Computed values

With SevenNet-0 (machine-learned potential), we obtain for a Fe dopant on a Cu site (site 3 of 4) in HfZrCu₆ (Pmm2, no. 25) (1 of 24 replaced) (remark: doubtful: it relaxed to a cell whose proportions differ from the given one's by over 8%) an energy of substitution of 0.20 eV.
With DFT-LDA, we obtain for a sheet of LaFAt₂ (R3m, no. 160) (thickness of 3 layers) (remark: doubtful: the result may have an error that comes from the set-up or the analysis) an ionisation energy of 5.89 eV.
Calculations on Tl₈S₂TeSe (P1̄, no. 2) with PET-MAD-S 1.6 (machine-learned potential) yield a Voigt–Reuss–Hill shear modulus of 9.04 GPa, a Young's modulus E in the Hill approximation of 23.07 GPa, a largest normal-mode wavenumber at the simulation cell's Brillouin-zone center of 173.7 1/cm, an enthalpy of mixing ΔH_mix from the C2/m end members Tl₄SSe and Tl₄STe of 2.503 meV/atom, a Poisson's ratio from the Hill-averaged bulk and shear moduli of 0.276 and a polycrystalline P-wave velocity of 1.911 km/s.
With DFT (r2SCAN), we obtain for MgTi4N5 (Immm) a density of states N(E) averaged over approximately E_F ± 0.2 eV of 0.314 states/eV per atom.
Calculations on CaPdMnGe2 (I-4m2) with MS0 yield a density of states N(E) averaged over approximately E_F ± 0.2 eV of 0.414 states/eV per atom, a spin polarization near the Fermi level of 20.25 % and a max. atomic spin moment m_s of 3.776 μB.
With hybrid DFT (HSE06), we obtain for Rb₃KZn₂Pb₂ (Pm, no. 6) a calculated band gap E_g of 0.39 eV.
Calculations on La4As2TeS (Imma) with hybrid DFT (HSE06) (remark: doubtful: it includes the strain energy of another functional's geometry) yield a formation energy from the elements of -1.97 eV per atom.
Calculations on Sc₄CS₃ (I4/mmm, no. 139) with DFT (PBEsol) yield a C33 of 241.4 GPa, a C44 of 61.97 GPa, a Poisson's ratio from the Hill-averaged bulk and shear moduli of 0.215, a polycrystalline P-wave velocity of 7.740 km/s, a v_t (polycrystal) of 4.663 km/s and a θ_D from elastic constants of 608.8 K.
Calculations on CaRhGe₂ (C2/m, no. 12) with MS-B86bl yield a density of states N(E) averaged over approximately E_F ± 0.4 eV of 0.484 states/eV per atom.
With hybrid DFT (HSE06), we obtain for neutral Ag on the Mo site in MoPt₂Ag (P4/mmm, no. 123) (relative to the pure elements, supercell of 32 atoms) (remark: doubtful: it includes the strain energy of another functional's geometry) a formation enthalpy of 1.98 eV.
Calculations on a Pb dopant on a Cu site in K₂CuNbS₄ (Fddd, no. 70) (1 of 4 replaced) with HISS yield a calculated widest gap in the density of states around E_F of 1.595 eV, a calculated HOMO-LUMO energy gap ΔE_HL of 1.093 eV, a total magnetic moment per cell of 1 μB and a max. atomic spin moment m_s of 0.214 μB.
Calculations on an Al dopant on a Ni site in YNi₃Cu₂ (P6/mmm, no. 191) (1 of 18 replaced) with DFT (r2SCAN) yield a density of states N(E) averaged over approximately E_F ± 0.4 eV of 0.691 states/eV per atom.
Calculations on the (112̄0) facet of SrAg₂Te₂ (P3̄m1, no. 164) (11.6 Å thick film) with vdW-DF-C09 (remark: doubtful: it includes the strain energy of another functional's geometry) yield a surface formation energy of 0.56 J/m2.
With hybrid DFT (HSE06), we obtain for the (10-11) surface of NiSnO3 (R-3) (8.6 Å film) a calculated band gap E_g of 2.60 eV.
With HISS, we obtain for the (110) facet of Co₅Si (P4/mmm, no. 123) (5.4 Å thick film) (remark: doubtful: the cells may be in different spin or electronic states, so their differences needn't come from the stated change) a density of states N(E) averaged over approximately E_F ± 0.2 eV of 0.168 states/eV per atom, a spin polarization near the Fermi level of 43.36 % and a max. atomic spin moment m_s of 2.145 μB.
With vdW-DF2, we obtain for the (001) facet of rhenium ditelluride (ReTe₂) (Pa3̄, no. 205) (13.1 Å thick film) a work function φ of 4.66 eV.
With DFT (r2SCAN), we obtain for MgZn2Te3 (P21) a calculated widest gap in the density of states around E_F of 2.095 eV and a calculated HOMO-LUMO energy gap ΔE_HL of 2.095 eV.
Calculations on CsNi2F6 (I41/amd) with hybrid DFT (HSE06) yield a spin polarization near the Fermi level of 100 %.
With HISS, we obtain for the (100) facet of La₃Bi₇ (Cmmm, no. 65) (9.7 Å thick film) a density of states N(E) averaged over approximately E_F ± 0.2 eV of 0.387 states/eV per atom.
With DFT (PBEsol), we obtain for the (101) facet of Ti₄IrCo (P4/mmm, no. 123) (11.5 Å thick film) (remark: doubtful: the cell isn't fully relaxed) a magnetization M of 0.00 μB/atom.
With LDA+U+SOC, we obtain for UO₂Br (Cmcm, no. 63) a magnetization M of 0.18 μB/atom.
Calculations on the (001) facet of BiAlTe₃ (P2₁/m, no. 11) (21.4 Å thick film) with r²SCAN+D3(BJ)-ATM yield an EA of 4.01 eV.
Calculations on the (010) facet of In₃Ga₂As₄Sb (Cm, no. 8) (6.4 Å thick film) with hybrid DFT (HSE06) yield a surface formation energy of 0.57 J/m2.
Calculations on the (110) facet of Y₅Bi₄Se (I4/m, no. 87) (6.9 Å thick film) with SevenNet-l3i5 (machine-learned potential) yield a surface formation energy of 0.69 J/m2.
Calculations on the (010) surface of TaPd2 (Immm) (3.8 Å film) with rev-vdW-DF2 yield a density of states N(E) averaged over approximately E_F ± 0.2 eV of 1.096 states/eV per atom.
With DFT (PBEsol), we obtain for the (112̄0) facet of Fe₂PtNi (R3̄m, no. 166) (7.8 Å thick film) a work function φ of 4.65 eV.
With DFT (r2SCAN), we obtain for a neutral Ta vacancy (site 3 of 5) in Ta₁₁Nb (C2/m, no. 12) (36-atom simulation cell) an average outward breathing displacement of the defect's nearest neighbours of -0.153 Å and a maximum displacement of a host atom from its unrelaxed position of 0.181 Å.
Calculations on the (010) facet of Y₃GeTe₂ (C2/m, no. 12) (6.3 Å thick film) with DFT (PBEsol) yield a density of states N(E) averaged over approximately E_F ± 0.2 eV of 0.611 states/eV per atom.
Calculations on a neutral As vacancy in ZnMnAsO (P4/nmm, no. 129) (32-atom simulation cell) with r²SCAN+rVV10 yield a density of states N(E) averaged over approximately E_F ± 0.4 eV of 0.214 states/eV per atom, a spin polarization near the Fermi level of 31.78 % and a max. atomic spin moment m_s of 4.191 μB.
With DFT (r2SCAN), we obtain for the (100) surface of Cu8Se (I4/mmm) (15.6 Å film) (remark: doubtful) a density of states N(E) averaged over approximately E_F ± 0.2 eV of 0.302 states/eV per atom.
Calculations on Ru substituting for Bi (next to 3 S) in Bi3Te2S (P-3m1) (1 in 18) with optB88-vdW yield a calculated HOMO-LUMO energy gap ΔE_HL of 0.000 eV.
With BEEF-vdW, we obtain for Y6Ge2BiTe3 (C2/m) a density of states N(E) averaged over approximately E_F ± 0.4 eV of 0.256 states/eV per atom.